BaCaZn2Sn2 (space group Imm2, orthorhombic)
functional: GGA-PBEsol
remark: doubtful: the cell and its end members may not have kept one structure
energy of mixing from BaZnSn and CaZnSn in the P63/mmc structure: 29.34 meV/atom

BaCa3Zn4Sn4 (space group C2/m)
functional: GGA-PBEsol
remark: doubtful: the cell and its end members may not have kept one structure
energy of mixing from BaZnSn and CaZnSn in the P63/mmc structure: 6.051 meV/atom